Calculated properties

Crystal; Space group; Case; Method; Remark; Result
La-Pd-Ga-Al compound LaPdGa₂Al₄; P4/mmm; gold replacing palladium, 1 in 4; PBEsol; -; DOS near EF (about ±0.4 eV) 0.230 states/eV per atom
HfV₃Al₂C₂ (hafnium vanadium aluminum carbide); P3m1; titanium replacing vanadium (site 3 of 3), 1 in 12; PBEsol; -; energy of substitution -0.40 eV
Er-Pd-Cu compound ErPdCu₄; F4̄3m; -; HSE06; doubtful: the run may have ended in a false, metastable or unconverged electronic or spin state; "DOS near EF (about ±0.4 eV) 0.956 states/eV per atom; spin polarization near the Fermi level -58.51 %; maximum site-projected spin moment 2.893 μB"
Rh-Co compound Rh₄Co; R3̄m; (101̄1) face, 4.6 Å film; r2SCAN; doubtful; γ_surf 2.41 J/m²